Simulation summary

According to HSE06-D3(BJ)//r²SCAN+rVV10, the ligand transfer F* + HCOOH → HCOO* + HF, which hands HCOO to a top Zr atom (originally bonded to 6 F) on (-111) surface of β-ZrF4 (A = 1.80 nm² per surface cell) (remark: r2SCAN+rVV10 missed its lab check on barriers; the barrier may be largely the molecule's release from another site; the product has a lower form; the saddle may be that of another motion) has a largest cumulative energy rise from any state to a later one on the reaction and desorption pathway of 1.71 eV.
At the rev-vdW-DF2//r²SCAN+rVV10 level, the reaction N-H* + Ta(NtBu)(NEtMe)3 → N-Ta(NtBu)(NEtMe)2* + HNEtMe (first ligand exchange) on θ-TaN(0001) with 1 ML NH on the bulk-continuation N sites (lateral cell area of 0.89 nm²) (remark: r2SCAN+rVV10 missed its lab check on barriers; a higher saddle may lie on the way; crowded by its periodic images; includes a rearrangement after desorption; its electronic state is in doubt) shows a max(E_j − E_i) over all states i and later states j of the reaction path, including the desorbed state of 1.31 eV.
At the ωB97M-V//r²SCAN+rVV10 level, the ligand transfer F* + HCOOH → HCOO* + HF, which hands HCOO to a top Zr atom (originally bonded to 5 F and 3 O) on fluorinated monoclinic ZrO2(-111) surface at a F coverage of 18.0 nm⁻² (A = 1.33 nm² per surface cell) (remark: r2SCAN+rVV10 missed its lab check on barriers; the product has a lower form; the starting site has a lower form; the surface is metastable, as it has a lower form) shows a largest cumulative energy rise from any state to a later one on the reaction and desorption pathway of 1.38 eV.
At the BEEF-vdW on rescaled rev-vdW-DF2 geometries level, F diffusion into the Al-terminated NiAl(100) surface (1.5 F nm⁻², initial state: lowest-energy site ≤ 2.15 Å deep, final state: lowest-energy site 2.15–4.3 Å deep) (remark: not checked against measurements) shows an overall barrier height excluding zero-point energy of 1.04 eV.